Simulation summary

When MoO<sub>2</sub>F<sub>2</sub> in Cmcm, No. 63 is calculated with r2SCAN+rVV10, the compression modulus is 41 GPa.

When Ag<sub>4</sub>PdCa<sub>5</sub> in P4/mmm, No. 123 is calculated with r2SCAN, the compression modulus is 44 GPa.

When CrCaSiO<sub>5</sub> in C2/c, No. 15 is calculated with r2SCAN+U, the compression modulus is 144 GPa.

We ran r2SCAN on CuCaSi in Imm2, No. 44 and found that its compression modulus is 74 GPa.

When C<sub>18</sub>H<sub>15</sub>Cl<sub>6</sub>NO<sub>5</sub> in P1, No. 1 is calculated with r2SCAN+rVV10, the compression modulus is 13 GPa.

When Dy(IO<sub>3</sub>)<sub>3</sub>·2H<sub>2</sub>O in P-1, No. 2 is calculated with r2SCAN+rVV10, the compression modulus is 33 GPa.

We ran r2SCAN on spinel Co<sub>3</sub>Se<sub>4</sub> and found that its compression modulus is 90 GPa.

When LiZnGe in P-6m2 is calculated with r2SCAN, the compression modulus is 59 GPa.

We ran r2SCAN+U on ZrMn<sub>2</sub>CaO<sub>6</sub> in R3, No. 146 and found that its compression modulus is 144 GPa.

We ran r2SCAN on InPtRh<sub>2</sub> in P4/mmm, No. 123 and found that its compression modulus is 216 GPa.

We ran r2SCAN on CoZrSc in Cm, No. 8 and found that its compression modulus is 87 GPa.

When C8H20Br2CoO6 in P-1 is calculated with r2SCAN+rVV10, the compression modulus is 15 GPa.